DFT results

bilayer H-MoTe2 with 3R-type AbA BcB stacking, compressive normal stress of 8 GPa across the layers, letters run bottom to top, capital letters denote anions | r²SCAN+rVV10 (remark: not checked against measurements) | electron transfer from the lower layer to the upper: 5.26 ×10¹² cm⁻²
R-type MoS2 homobilayer with AbA BcB stacking, -1% in-plane biaxial strain, sites labeled bottom to top, uppercase for anions and lowercase for cations | r²SCAN+rVV10 (remark: not checked against measurements) | electron transfer from the lower layer to the upper: 1.59 ×10¹² cm⁻²
R-type WS2 homobilayer with AbA BcB stacking, compressive normal stress of 8 GPa across the layers, letters run bottom to top, capital letters denote anions | r²SCAN+rVV10 (remark: not checked against measurements) | electron transfer from the lower layer to the upper: 5.52 ×10¹² cm⁻²